Simulation summary

With SevenNet-l3i5 (machine-learned potential), we obtain for Pb4SnSeTe4 (space group I4/mmm) a shear modulus (Hill average) of 21.25 GPa, a Young's modulus (Hill average) of 53.96 GPa, an elastic constant C11 of 67.33 GPa, an elastic constant C12 of 42.88 GPa, an elastic constant C13 of 7.64 GPa and an elastic constant C33 of 100.2 GPa.
With PBEsol, we obtain for HgGaSbS (space group R3m) a shear modulus (Hill average) of 24.02 GPa, a Young's modulus (Hill average) of 62.57 GPa, an elastic constant C11 of 87.14 GPa, an elastic constant C12 of 33.87 GPa, an elastic constant C13 of 32.18 GPa and an elastic constant C33 of 106.0 GPa.
Calculations on Au5NiBi (space group P4/mmm) with PET-OMat-S (machine-learned potential) yield a shear modulus (Hill average) of 21.68 GPa, a Young's modulus (Hill average) of 60.60 GPa, an elastic constant C11 of 116.7 GPa, an elastic constant C12 of 90.09 GPa, an elastic constant C13 of 85.53 GPa and an elastic constant C33 of 136.4 GPa.
Calculations on Sc<sub>2</sub>Ti<sub>2</sub>BiSb (space group I4mm) with SevenNet-0 (machine-learned potential) yield a shear modulus (Hill average) of 18.10 GPa, a Young's modulus (Hill average) of 50.58 GPa, an elastic constant C11 of 90.22 GPa, an elastic constant C12 of 64.39 GPa, an elastic constant C13 of 85.28 GPa and an elastic constant C33 of 140.9 GPa.
With SevenNet-l3i5 (machine-learned potential), we obtain for Li<sub>5</sub>AgSe<sub>4</sub> (space group C2/m) a shear modulus (Hill average) of 6.81 GPa, a Young's modulus (Hill average) of 18.79 GPa, a Poisson's ratio (Hill average) of 0.380, a longitudinal speed of sound in a polycrystal of 3.254 km/s, a transverse speed of sound in a polycrystal of 1.432 km/s and an elastic Debye temperature of 169.4 K.
Calculations on C<sub>10</sub>H<sub>8</sub>Br<sub>2</sub>I<sub>2</sub>Sb<sub>2</sub>Pt (space group P-1) with rVV10 yield a shear modulus (Hill average) of 6.38 GPa, a Young's modulus (Hill average) of 17.36 GPa and a Poisson's ratio (Hill average) of 0.360.
With PET-OMat-S (machine-learned potential), we obtain for PdNi<sub>3</sub>Sn<sub>3</sub> (space group Cm) a shear modulus (Hill average) of 29.70 GPa, a Young's modulus (Hill average) of 81.64 GPa, a Poisson's ratio (Hill average) of 0.375, a longitudinal speed of sound in a polycrystal of 4.098 km/s, a transverse speed of sound in a polycrystal of 1.835 km/s and an elastic Debye temperature of 238.8 K.
With EAM (force field), we obtain for MoAu<sub>3</sub> (space group I4/mmm) (remark: doubtful: it relaxed to a cell whose proportions differ from the given one's by over 8%) a shear modulus (Hill average) of 27.76 GPa, a Young's modulus (Hill average) of 78.60 GPa, an elastic constant C11 of 173.6 GPa, an elastic constant C12 of 144.3 GPa, an elastic constant C13 of 146.8 GPa and an elastic constant C33 of 175.6 GPa.
With PET-MAD-S 1.6 (machine-learned potential), we obtain for ZrNbMo<sub>2</sub>Si<sub>2</sub> (space group Pmn2<sub>1</sub>) a shear modulus (Hill average) of 100.6 GPa, a Young's modulus (Hill average) of 251.8 GPa, a Poisson's ratio (Hill average) of 0.252, a longitudinal speed of sound in a polycrystal of 6.405 km/s, a transverse speed of sound in a polycrystal of 3.690 km/s and an elastic Debye temperature of 482.2 K.
With PET-OMat-S (machine-learned potential), we obtain for Y3Co2Zn (space group P4/mmm) a shear modulus (Hill average) of 28.06 GPa, a Young's modulus (Hill average) of 74.06 GPa, an elastic constant C11 of 118.4 GPa, an elastic constant C12 of 46.51 GPa, an elastic constant C13 of 52.21 GPa and an elastic constant C33 of 84.33 GPa.
With SevenNet-l3i5 (machine-learned potential), we obtain for Ni<sub>2</sub>AgSn<sub>6</sub> (space group C2/m) a shear modulus (Hill average) of 11.26 GPa, a Young's modulus (Hill average) of 31.55 GPa, a Poisson's ratio (Hill average) of 0.401, a longitudinal speed of sound in a polycrystal of 2.946 km/s, a transverse speed of sound in a polycrystal of 1.200 km/s and an elastic Debye temperature of 144.1 K.
With PET-OMat-S (machine-learned potential), we obtain for MnCo<sub>2</sub>Al<sub>4</sub> (space group R-3m) a shear modulus (Hill average) of 79.58 GPa, a Young's modulus (Hill average) of 200.5 GPa, an elastic constant C11 of 267.9 GPa, an elastic constant C12 of 109.5 GPa, an elastic constant C13 of 61.85 GPa and an elastic constant C33 of 254.5 GPa.
Calculations on TiGeO<sub>4</sub> (space group I-4) with PBEsol yield a shear modulus (Hill average) of 9.43 GPa, a Young's modulus (Hill average) of 21.78 GPa, an elastic constant C11 of 33.48 GPa, an elastic constant C12 of -13.80 GPa and an elastic constant C13 of 6.19 GPa.
With r2SCAN, we obtain for CuIn<sub>2</sub>BiSe<sub>2</sub> (space group I-4m2) a shear modulus (Hill average) of 17.95 GPa, a Young's modulus (Hill average) of 48.04 GPa, an elastic constant C11 of 82.88 GPa, an elastic constant C12 of 27.27 GPa, an elastic constant C13 of 41.39 GPa and an elastic constant C33 of 60.07 GPa.
Calculations on Mn2Hg2SeTe3 (space group P3m1) with MACE-MPA-0 (machine-learned potential) yield a shear modulus (Hill average) of 12.64 GPa, a Young's modulus (Hill average) of 34.25 GPa, an elastic constant C11 of 58.29 GPa, an elastic constant C12 of 34.93 GPa, an elastic constant C13 of 26.73 GPa and an elastic constant C33 of 61.23 GPa.
Calculations on NiZrO<sub>3</sub> (space group R-3) with rigid-ion Morse (force field) yield a shear modulus (Hill average) of 64.96 GPa, a Young's modulus (Hill average) of 171.9 GPa, a Poisson's ratio (Hill average) of 0.323, a longitudinal speed of sound in a polycrystal of 6.665 km/s, a transverse speed of sound in a polycrystal of 3.408 km/s and an elastic Debye temperature of 499.9 K.
With r2SCAN, we obtain for MgAl<sub>2</sub>P<sub>2</sub> (space group P6<sub>3</sub>/mmc) a shear modulus (Hill average) of 50.05 GPa, a Young's modulus (Hill average) of 123.8 GPa, an elastic constant C11 of 159.8 GPa, an elastic constant C12 of 42.84 GPa, an elastic constant C13 of 35.51 GPa and an elastic constant C33 of 157.0 GPa.
With MACE-MPA-0 (machine-learned potential), we obtain for Zn<sub>7</sub>S<sub>2</sub>Te<sub>5</sub> (space group R3m) a shear modulus (Hill average) of 20.63 GPa, a Young's modulus (Hill average) of 53.84 GPa, an elastic constant C11 of 77.39 GPa, an elastic constant C12 of 32.87 GPa, an elastic constant C13 of 24.95 GPa and an elastic constant C33 of 94.63 GPa.
With PET-MAD-S 1.6 (machine-learned potential), we obtain for BaSr<sub>2</sub>RhO<sub>5</sub> (space group Immm) a shear modulus (Hill average) of 57.24 GPa, a Young's modulus (Hill average) of 146.7 GPa, a Poisson's ratio (Hill average) of 0.281, a longitudinal speed of sound in a polycrystal of 5.567 km/s, a transverse speed of sound in a polycrystal of 3.072 km/s and an elastic Debye temperature of 412.6 K.
Calculations on CoPdGe<sub>2</sub>Si<sub>2</sub> (space group R-3m) with MACE-MPA-0 (machine-learned potential) yield a shear modulus (Hill average) of 28.49 GPa, a Young's modulus (Hill average) of 79.52 GPa, an elastic constant C11 of 153.2 GPa, an elastic constant C12 of 96.70 GPa, an elastic constant C13 of 122.5 GPa and an elastic constant C33 of 173.8 GPa.
Calculations on Sc<sub>6</sub>Bi<sub>2</sub>P (space group P-62m) with MACE-MPA-0 (machine-learned potential) yield a shear modulus (Hill average) of 44.64 GPa, a Young's modulus (Hill average) of 110.0 GPa, an elastic constant C11 of 122.6 GPa, an elastic constant C12 of 46.16 GPa, an elastic constant C13 of 42.50 GPa and an elastic constant C33 of 108.9 GPa.
Calculations on MgPb2SnTe4 (space group P2/m) with MACE-MPA-0 (machine-learned potential) yield a shear modulus (Hill average) of 20.11 GPa, a Young's modulus (Hill average) of 51.40 GPa, a Poisson's ratio (Hill average) of 0.278, a longitudinal speed of sound in a polycrystal of 3.103 km/s, a transverse speed of sound in a polycrystal of 1.721 km/s and an elastic Debye temperature of 178.6 K.
With MACE-MPA-0 (machine-learned potential), we obtain for Fe<sub>2</sub>PtAu<sub>3</sub>Ir<sub>2</sub> (space group Pmmm) a shear modulus (Hill average) of 69.88 GPa, a Young's modulus (Hill average) of 187.4 GPa, a Poisson's ratio (Hill average) of 0.341, a longitudinal speed of sound in a polycrystal of 4.091 km/s, a transverse speed of sound in a polycrystal of 2.011 km/s and an elastic Debye temperature of 270.2 K.
With PET-OMat-S (machine-learned potential), we obtain for Co2PtNi (space group Pmmm) a shear modulus (Hill average) of 94.54 GPa, a Young's modulus (Hill average) of 241.4 GPa, a Poisson's ratio (Hill average) of 0.277, a longitudinal speed of sound in a polycrystal of 4.924 km/s, a transverse speed of sound in a polycrystal of 2.736 km/s and an elastic Debye temperature of 393.9 K.